* GaTiPt2 (Pmmn): r²SCAN platinum electric field gradient (Vzz) -3.90 ×10²¹ V/m², electric field gradient asymmetry η at the platinum nucleus 0.59
* WMnPt2 (P4/mmm): r²SCAN platinum electric field gradient (Vzz) -4.49 ×10²¹ V/m², electric field gradient asymmetry η at the platinum nucleus 0.00
* AuAg2Sr3Ba3 (P-62m): r²SCAN gold electric field gradient (Vzz) 2.96 ×10²¹ V/m², electric field gradient asymmetry η at the gold nucleus 0.00
* GaAuTi4N2 (P-6m2): r²SCAN gold electric field gradient (Vzz) -36.5 ×10²¹ V/m², electric field gradient asymmetry η at the gold nucleus 0.00, modulus of the gold nuclear quadrupole coupling e²Qq/h 483 MHz, highest zero-field quadrupole resonance frequency of the Au nuclei 242 MHz
* Ba2MgPtAu (P4/nmm): r²SCAN platinum electric field gradient (Vzz) 6.64 ×10²¹ V/m², electric field gradient asymmetry η at the platinum nucleus 0.00, gold electric field gradient (Vzz) -4.98 ×10²¹ V/m², electric field gradient asymmetry η at the gold nucleus 0.00, modulus of the gold nuclear quadrupole coupling e²Qq/h 65.9 MHz, highest zero-field quadrupole resonance frequency of the Au nuclei 32.9 MHz
* AgPt2Sc4 (R-3m): r²SCAN platinum electric field gradient (Vzz) 3.67 ×10²¹ V/m², electric field gradient asymmetry η at the platinum nucleus 0.00, silver electric field gradient (Vzz) 0.10 ×10²¹ V/m²
* IrLaSi (P4/nmm): r²SCAN iridium electric field gradient (Vzz) -15.8 ×10²¹ V/m², electric field gradient asymmetry η at the iridium nucleus 0.00
* In3Pt2PdSc3 (P-62m): r²SCAN platinum electric field gradient (Vzz) 38.5 ×10²¹ V/m², electric field gradient asymmetry η at the platinum nucleus 0.00
* AuNa3Te2 (R-3c): r2SCAN+rVV10 gold electric field gradient (Vzz) -50.6 ×10²¹ V/m², electric field gradient asymmetry η at the gold nucleus 0.00
* Ir4Co5 (I4/mmm): r²SCAN iridium electric field gradient (Vzz) -1.66 ×10²¹ V/m², electric field gradient asymmetry η at the iridium nucleus 0.50, modulus of the iridium nuclear quadrupole coupling e²Qq/h 32.8 MHz, highest zero-field quadrupole resonance frequency of the Ir nuclei 17.0 MHz
* Pb2HgCrO6 (P-1): r2SCAN+rVV10 mercury electric field gradient (Vzz) -65.7 ×10²¹ V/m², electric field gradient asymmetry η at the mercury nucleus 0.12, modulus of the mercury nuclear quadrupole coupling e²Qq/h 615 MHz, highest zero-field quadrupole resonance frequency of the Hg nuclei 308 MHz
* Y2ScPt2In3 (Amm2): r²SCAN platinum electric field gradient (Vzz) 28.1 ×10²¹ V/m², electric field gradient asymmetry η at the platinum nucleus 0.26
* CuPtNiTa (I-4m2): r²SCAN tantalum electric field gradient (Vzz) 0.86 ×10²¹ V/m², modulus of the tantalum nuclear quadrupole coupling e²Qq/h 66.2 MHz, highest zero-field quadrupole resonance frequency of the Ta nuclei 14.2 MHz
* Sr4SnBiO (Cmcm): r2SCAN+rVV10 tin electric field gradient (Vzz) 12.1 ×10²¹ V/m², electric field gradient asymmetry η at the tin nucleus 0.34, bismuth electric field gradient (Vzz) -2.01 ×10²¹ V/m², electric field gradient asymmetry η at the bismuth nucleus 0.13, modulus of the bismuth nuclear quadrupole coupling e²Qq/h 20.5 MHz, highest zero-field quadrupole resonance frequency of the Bi nuclei 3.41 MHz
* HfHgS2 (R3m): r2SCAN+rVV10 mercury electric field gradient (Vzz) 4.04 ×10²¹ V/m², electric field gradient asymmetry η at the mercury nucleus 0.00, modulus of the mercury nuclear quadrupole coupling e²Qq/h 37.8 MHz, highest zero-field quadrupole resonance frequency of the Hg nuclei 18.9 MHz, hafnium electric field gradient (Vzz) -2.56 ×10²¹ V/m²
* PtZrHf2 (P4/mmm): r²SCAN platinum electric field gradient (Vzz) -21.3 ×10²¹ V/m², electric field gradient asymmetry η at the platinum nucleus 0.00
* InHg2Li2 (P4/mbm): r²SCAN mercury electric field gradient (Vzz) 10.8 ×10²¹ V/m², electric field gradient asymmetry η at the mercury nucleus 0.78
* EuAuIn4 (Cmcm): r²SCAN gold electric field gradient (Vzz) 3.41 ×10²¹ V/m², electric field gradient asymmetry η at the gold nucleus 0.16
* Bi2AuPtBa (P21/m): r2SCAN+rVV10 gold electric field gradient (Vzz) -3.06 ×10²¹ V/m², electric field gradient asymmetry η at the gold nucleus 0.58, modulus of the gold nuclear quadrupole coupling e²Qq/h 40.5 MHz, highest zero-field quadrupole resonance frequency of the Au nuclei 21.3 MHz
* HfPdAu (P4/nmm): r²SCAN gold electric field gradient (Vzz) -20.0 ×10²¹ V/m², electric field gradient asymmetry η at the gold nucleus 0.00, modulus of the gold nuclear quadrupole coupling e²Qq/h 264 MHz, highest zero-field quadrupole resonance frequency of the Au nuclei 132 MHz
* Ga4AuIr3La2 (P-4m2): r²SCAN gold electric field gradient (Vzz) 12.6 ×10²¹ V/m², electric field gradient asymmetry η at the gold nucleus 0.00
* AuNiO2 (R-3m): r2SCAN+U gold electric field gradient (Vzz) -27.3 ×10²¹ V/m², electric field gradient asymmetry η at the gold nucleus 0.00
* InPt2La5 (I4/mcm): r²SCAN platinum electric field gradient (Vzz) -8.30 ×10²¹ V/m², electric field gradient asymmetry η at the platinum nucleus 0.76
* Ga3OsTb (Pm-3m): r²SCAN osmium electric field gradient (Vzz) 2.56 ×10²¹ V/m², electric field gradient asymmetry η at the osmium nucleus 0.00, modulus of the osmium nuclear quadrupole coupling e²Qq/h 53.3 MHz, highest zero-field quadrupole resonance frequency of the Os nuclei 26.6 MHz
* Ba4Ag3Au (Pm): r²SCAN gold electric field gradient (Vzz) 13.3 ×10²¹ V/m², electric field gradient asymmetry η at the gold nucleus 0.43, modulus of the gold nuclear quadrupole coupling e²Qq/h 176 MHz, highest zero-field quadrupole resonance frequency of the Au nuclei 90.7 MHz
* AuPb2Br6 (P21/c): r2SCAN+rVV10 gold electric field gradient (Vzz) -4.44 ×10²¹ V/m², electric field gradient asymmetry η at the gold nucleus 0.64, modulus of the gold nuclear quadrupole coupling e²Qq/h 58.8 MHz, highest zero-field quadrupole resonance frequency of the Au nuclei 31.3 MHz
* Sn3PtY (Cmmm): r²SCAN platinum electric field gradient (Vzz) 6.37 ×10²¹ V/m², electric field gradient asymmetry η at the platinum nucleus 0.99
* Al4Ir2RhTi (R-3m): r²SCAN iridium electric field gradient (Vzz) 1.75 ×10²¹ V/m², electric field gradient asymmetry η at the iridium nucleus 0.52, modulus of the iridium nuclear quadrupole coupling e²Qq/h 34.6 MHz, highest zero-field quadrupole resonance frequency of the Ir nuclei 18.0 MHz
* HgBiNaCl6 (P-31c): r2SCAN+rVV10 mercury electric field gradient (Vzz) 1.67 ×10²¹ V/m², electric field gradient asymmetry η at the mercury nucleus 0.00, modulus of the mercury nuclear quadrupole coupling e²Qq/h 15.6 MHz, highest zero-field quadrupole resonance frequency of the Hg nuclei 7.80 MHz
* TaRhPt (Imm2): r²SCAN tantalum electric field gradient (Vzz) 5.50 ×10²¹ V/m², modulus of the tantalum nuclear quadrupole coupling e²Qq/h 422 MHz, highest zero-field quadrupole resonance frequency of the Ta nuclei 86.0 MHz
* Sc3Mg3Pd2Pt (P-62m): r²SCAN platinum electric field gradient (Vzz) 13.5 ×10²¹ V/m², electric field gradient asymmetry η at the platinum nucleus 0.00
* Al2Cu2Pt2TiSc (P-4m2): r²SCAN platinum electric field gradient (Vzz) 2.40 ×10²¹ V/m², electric field gradient asymmetry η at the platinum nucleus 0.22, copper electric field gradient (Vzz) -0.55 ×10²¹ V/m²